molybdic anhydride-II; HSE06; calculated Eg: 3.25 eV; vs observed: MoO3 (Pnma): optical gap = 3.05 eV (direct edge, optical spectra)
(NH4)2CdW6(S2)6S2Cl12 [R-3]; HSE06+D3; calculated Eg: 2.50 eV
Li4MgO3 [R-3m]; r2SCAN; calculated Eg: 5.93 eV
zircon-type lutetium orthoarsenate; HSE06; calculated Eg: 5.98 eV
Sn4Te3Se [Pm-3m]; r2SCAN+rVV10; calculated Eg: 0.00 eV
baria (BaO) [P4/nmm]; HSE06; calculated Eg: 4.82 eV; vs observed: BaO (phase not stated): band gap = 3.98 eV (2 K, direct, at X)
Zr4Pt7Zn5 [P-43m]; r2SCAN+rVV10; calculated Eg: 0.00 eV
RbLiO2 [P2_1/c]; HSE06; calculated Eg: 4.33 eV
Na4MgAl2SnO8 [C2]; r2SCAN; calculated Eg: 4.52 eV
La3BiO6 [R-3]; HSEsol; calculated Eg: 3.75 eV
Mg3Al2P4 [P-42m]; HSE06; calculated Eg: 1.56 eV
Mn4Po3Se [I-42m]; HSE06; calculated Eg: 2.16 eV
Ac2MgSiO6 [Fm-3m]; HSE06; calculated Eg: 5.56 eV
Cs7InAs8S16 [P1]; HSE06; calculated Eg: 2.25 eV
K8Mg7InOF23 [P4mm]; HSE06; calculated Eg: 6.03 eV
Cd3AsI3 [Cmc2_1]; r2SCAN+rVV10; calculated Eg: 1.58 eV